Simulation summary

1. TcAlSi (space group I4mm): r2SCAN shear modulus 168 GPa, Young's modulus 396 GPa
2. K<sub>2</sub>Zn<sub>5</sub>Te<sub>6</sub> (space group P-4m2): r2SCAN+rVV10, with faces that a learned potential relaxed and DFT didn't formation energy of a 5 nm particle, from slabs that a learned potential relaxed and DFT didn't -0.581 eV per atom
3. TaOsIr<sub>2</sub> (space group P4/mmm): r2SCAN, from the Fermi surface mean plasma frequency 6.02 eV
4. RbHf<sub>7</sub>N<sub>8</sub> (space group R-3m): r2SCAN density 11.89 g/cm³, energy above competing phases 28 meV/atom, cohesive energy 6.98 eV/atom, states at Fermi level 0.21 per eV per atom
5. Zn<sub>3</sub>Ga<sub>4</sub>Ge<sub>3</sub>N<sub>10</sub> (space group P1): HSE06 theoretical band gap 3.2 eV
6. K₆BaTh₆F₃₀ (space group R-3): r2SCAN density 5.52 g/cm³, energy above competing phases 8 meV/atom, cohesive energy 5.63 eV/atom
7. Rh<sub>2</sub>TiSn (space group I4/mmm): r2SCAN net moment 0.0 μB per atom
8. Na<sub>4</sub>GeNb<sub>2</sub>TeO<sub>12</sub> (space group C2): r2SCAN volume 13 Å³ per atom
9. Hg<sub>3</sub>GaF<sub>6</sub> (space group R-3m): r2SCAN+rVV10 mean electron mass 0.59 electron masses
10. AgCu<sub>5</sub>Ge<sub>5</sub>BO<sub>18</sub> (space group P1): r2SCAN+U volume 16 Å³ per atom
11. Bi<sub>4</sub>SbS<sub>7</sub> (space group Cm), (1 0 -1) slab: r2SCAN+rVV10 (remark: perhaps lowered by a distortion) surface energy 0.4 J/m²
12. BaY<sub>2</sub>Hf<sub>4</sub>Se<sub>12</sub> (space group P-31m), element: Se: r2SCAN+rVV10 energy of a vacancy of Se in a face 4.18 eV
13. La<sub>2</sub>Ni<sub>2</sub>In (space group Cmmm): PBEsol density 7.65 g/cm³, energy above competing phases -12 meV/atom, states at Fermi level 0.71 per eV per atom
14. Os<sub>2</sub>Al<sub>2</sub>Si (space group I4mm): r2SCAN theoretical band gap 0.1 eV
15. PbO<sub>2</sub> (space group Pnma): r2SCAN elongation of the equilibrium shape 1.31, flatness of the equilibrium shape 1.24, share of the equilibrium shape on its main form of face 49 %, mean surface energy of the equilibrium shape 0.62 J/m², formation energy of a 5 nm particle -0.829 eV per atom, sphericity of the equilibrium shape 0.88
16. Ir<sub>2</sub>Au<sub>2</sub>Be<sub>3</sub> (space group I4/mmm): r2SCAN volume 12 Å³ per atom